First-principles data

formula  symmetry  case  expt.  functional  remark  result
VAu  Pm-3m  -  -  PBEsol  doubtful: two programs disagree under PBEsol  energy relative to the P21/m phase 177.2 meV per atom
Ni3Pd3GeSi5  P4mm  -1.2% uniaxial strain along [110]  -  r2SCAN  -  mean strain normal to the load axis 0.253 %
As2Ga2S3Te3  R3m  +0.5% biaxial strain in the (0001) plane  -  r2SCAN+rVV10  -  strain-induced change in total energy 0.334 meV per atom; average in-plane normal stress (+ tensile, − compressive) 0.523 GPa
hafnium iron germanide (Hf2FeGe)  Cmcm  -  -  PBEsol  -  magnetic moment per atom 0.1 μB per atom
magnesium beryllium zinc telluride (Mg2Be2ZnTe5)  R3m  -  -  r2SCAN  -  electronic DOS in a window of about ±0.2 eV centered on the Fermi energy 0.211 states/eV per atom
Pd7Al  I4/mmm  +0.8% biaxial strain in the (001) plane  -  r2SCAN  -  a-axis lattice constant 3.919 Å; unit-cell parameter c 15.41 Å; calculated density 10.83 g/cm^3; mean nearest-neighbor separation 2.719 Å; minimum first-shell distance around Pd 2.701 Å; longest Pd–neighbour distance in the first coordination sphere 2.807 Å
Al2Ga2N3P  R3m  +1% biaxial strain in the (0001) plane  -  HSE06  -  computed VBM–CBM gap 0.0 eV
intermetallic Fe6PtNi  P4/mmm  P4/mmm order with 33% unlike pairs  -  PBEsol  -  calculated density 10.35 g/cm^3; mean nearest-neighbor separation 2.469 Å
C2H3P  Cmc2_1  at 3 GPa  -  HSE06+D3  -  relative volume variation -24.23 %
intermetallic Ta2FeCo2  Immm  on the lattice of Zr2FeCo2  -  PBEsol  -  electronic DOS in a window of about ±0.2 eV centered on the Fermi energy 1.200 states/eV per atom; degree of spin polarisation around E_F -9.16 %; maximum local spin moment 2.227 Bohr magnetons
NiSiP2  P-4m2  -  -  MACE-MPA-0 (machine-learned potential)  -  Voigt–Reuss–Hill shear modulus 27.62 GPa; Young's modulus E in the Hill approximation 74.07 GPa; elastic stiffness constant C11 110.1 GPa; elastic stiffness constant C12 39.44 GPa; elastic stiffness constant C13 76.37 GPa; elastic stiffness constant C33 117.8 GPa
hexagonal SnNi3  -  +2% uniaxial strain along [11-20]  -  PBEsol  -  electronic DOS in a window of about ±0.2 eV centered on the Fermi energy 0.609 states/eV per atom; strain-induced change in total energy 3.085 meV per atom; uniaxial tensile stress (negative in compression) 3.912 GPa
CI3F3Si  C2/m  at 1.5 GPa  -  HSE06+BSE  -  exciton binding energy (lowest direct state) 1.266 eV
CH7F5N6O2S  P-1  at 3 GPa  -  CHGNet 0.3.0+D3(BJ) (machine-learned potential)  doubtful: it relaxed to a cell whose proportions differ from the given one's by over 8%; without LO-TO splitting  top zone-centre optical mode 3546 cm^-1
Ti3NiS6  R-3  +1.6% biaxial strain in the (0001) plane  unstrained Ni0.3333TiS2 (alloy): band gap = 0 eV (a metal, no gap)  r2SCAN  -  computed VBM–CBM gap 0.0 eV
C6H14O5  C2  -  -  rVV10  doubtful  hole effective mass m_h* harmonically averaged over directions 2.664 m_0